First-principles data

single boron diffusion step following the Se–Si⁴⁺–O route around site 27 in model D of the Si(111)–SiO<sub>2</sub> boundary (substitutional Se at one O position, 148° and 131° Si–O–Si angles) by HSE -> formation energy relative to the atom in crystalline Si 2.58 eV, energy change in the hop -0.387 eV, migration barrier 0.0936 eV
O migration along the Si⁰–Si¹⁺–O path at the Si(001)/SiO<sub>2</sub> interface (model A, entry 16, Si–Si bond length 2.34 Å, Si–O–Si bond angle 139°) by r2SCAN (VASP, relaxed) -> formation energy relative to the atom in crystalline Si -0.376 eV, energy change in the hop 4.49 eV
Si hopping along O-Sn(for Si⁴⁺)-O at a rough Si(001)/SiO2 interface (around 13: Si-O-Si 132° and 121°) at +6.0% strain by HSE -> formation energy relative to the atom in crystalline Si 0.887 eV, energy change in the hop 0.155 eV
beryllium diffusion via O-Si⁴⁺-O around site 80 in amorphous SiO<sub>2</sub> model A (Si-O-Si bond angles of 138° and 171°) by r2SCAN (CP2K, on a learned potential's structure) -> formation energy relative to the atom in crystalline Si 0.183 eV, energy change in the hop -0.125 eV
Sb hopping along O-Si⁴⁺-O in amorphous SiO2, model A (around 53: Si-O-Si 132° and 145°) by HSE06 (VASP, on relaxed structures) -> formation energy relative to the atom in crystalline Si 1.93 eV, energy change in the hop 0.846 eV, migration barrier 1.81 eV
Pd in non-crystalline SiO<sub>2</sub> (model D) moving along Si⁴⁺-O-Si⁴⁺ across site 6 (Si-O-Si = 116°) by HSE -> formation energy relative to the atom in crystalline Si 2.01 eV, migration barrier 0.469 eV
K hopping along O-Si⁴⁺-O in amorphous SiO2, model D (around 16: Si-O-Si 115° and 123°) by r2SCAN (CP2K, relaxed) -> formation energy relative to the atom in crystalline Si -5.23 eV, energy change in the hop 0.822 eV
arsenic jump along Si(1+)-Si(1+)-O in model A of the SiO<sub>2</sub>/Si(110) interface (entry 29: Si-Si distance 2.38 Å, Si-O-Si angle 143°) with an applied strain of -1.2% by r2SCAN (VASP, on a learned potential's structure) -> formation energy relative to the atom in crystalline Si 2.53 eV, energy change in the hop 0.995 eV
aluminum diffusion via the O–Si⁴⁺–O path around site 2 (∠Si–O–Si = 123° and 135°) in Si(001)/SiO<sub>2</sub> interface model B by PET-MAD (a learned potential) -> formation energy relative to the atom in crystalline Si 1.03 eV, energy change in the hop -0.0494 eV
P hopping along O-Si⁴⁺-O at a Si(110)/SiO2 interface, model C (around 30: Si-O-Si 156° and 147°) by r2SCAN (VASP, on a learned potential's structure) -> formation energy relative to the atom in crystalline Si 4.02 eV, energy change in the hop 0.215 eV
As migration along O-Si⁴⁺-S (S substituting for O) at the Si(110)/SiO<sub>2</sub> interface under -5.0% strain (model E, site 25, Si-O-Si angles 157° and 138°) by PET-MAD (a learned potential) -> formation energy relative to the atom in crystalline Si 3.89 eV, energy change in the hop -0.886 eV
carbon diffusion via the Si¹⁺-O-Si⁴⁺ pathway in Si(110)/SiO<sub>2</sub> interface model A (across path 8, ∠Si-O-Si = 135°) by HSE06 (VASP, on relaxed structures) -> formation energy relative to the atom in crystalline Si 2.80 eV, energy change in the hop 1.54 eV
Si migration along the Si²⁺–O–Si⁴⁺ path at the Si(001)/SiO<sub>2</sub> interface (model A, across-type path 19, Si–O–Si angle 144°) by r2SCAN (CP2K, on a learned potential's structure) -> formation energy relative to the atom in crystalline Si 4.03 eV, energy change in the hop 0.0605 eV
one Ge atom moving from O to O past Zn (in place of Si⁴⁺) at the interface between (111) silicon and SiO<sub>2</sub> (model A, Si-O-Si angles of 131° and 117° around site 8) by HSE -> formation energy relative to the atom in crystalline Si -2.04 eV, migration barrier 0.4 eV
atom of carbon moving along Si(III)–O–Ge, with germanium in place of Si(IV), at the interface between (110)-oriented silicon and SiO<sub>2</sub> at a strain of +3.2% (model C, over bridge no. 13, 136° Si–O–Si angle) by HSE06 (VASP, on relaxed structures) -> formation energy relative to the atom in crystalline Si 3.48 eV, energy change in the hop -1.08 eV
Ba hopping along O-Si⁴⁺-O at a Si(111)/SiO2 interface, model A (around 22: Si-O-Si 141° and 128°) at -2.4% strain by PET-MAD (a learned potential) -> formation energy relative to the atom in crystalline Si -4.06 eV, energy change in the hop -0.0198 eV
As hopping along Si³⁺-O-Sn(for Si³⁺) at a Si(110)/SiO2 interface, model A (across 29: Si-O-Si 150°) at +0.7% strain by PET-MAD (a learned potential) -> formation energy relative to the atom in crystalline Si 3.89 eV, energy change in the hop -0.925 eV
O hopping along Si³⁺-GeH2(for O)-Si⁴⁺ at a Si(111)/SiO2 interface, model A (across 22: Si-O-Si 141°) at +2.0% strain by r2SCAN (VASP, on a learned potential's structure, mesh: 2) -> formation energy relative to the atom in crystalline Si -0.382 eV, energy change in the hop -0.193 eV
O hopping along Si⁰-Si³⁺-NH(for O) at a Si(001)/SiO2 interface, model B (entry 54: Si-Si 2.34 Å, Si-O-Si 153°) at +2.0% strain by HSE -> formation energy relative to the atom in crystalline Si -1.05 eV, energy change in the hop 3.69 eV
Si(110)/SiO<sub>2</sub> interface model A at -3.5% strain with C migrating along NH-Si(IV)-O around site 17 (NH substituted for one O, Si-O-Si angles 135° and 117°) by PET-MAD (a learned potential) -> formation energy relative to the atom in crystalline Si 3.37 eV, energy change in the hop 2.08 eV
O-to-O hopping of Se around Si⁴⁺ in model A of the Si(001)–SiO<sub>2</sub> interface (site 21, Si–O–Si = 144° and 139°) by HSE -> formation energy relative to the atom in crystalline Si 2.51 eV, energy change in the hop 0.290 eV, migration barrier 0.316 eV
Si hopping along O-Si⁴⁺-NH(for O) at a rough Si(001)/SiO2 interface (around 1: Si-O-Si 115° and 132°) at +3.9% strain by HSE06 (CP2K, on relaxed structures, auxiliary basis: admm-tz2p) -> formation energy relative to the atom in crystalline Si 3.51 eV, energy change in the hop 1.37 eV
Ga migration along the Si³⁺–O–Si⁴⁺ bridge at the Si(001)/SiO<sub>2</sub> interface (model B, across site 2, ∠Si–O–Si = 125°) under +4.0% strain by HSE -> formation energy relative to the atom in crystalline Si 2.36 eV, energy change in the hop -0.290 eV
germanium diffusion via O-Si⁴⁺-O around site 131 (Si-O-Si bond angles of 166° and 166°) in +4.0%-strained amorphous SiO<sub>2</sub> in the presence of an O vacancy by PET-MAD (a learned potential) -> formation energy relative to the atom in crystalline Si 1.88 eV, energy change in the hop 0.0984 eV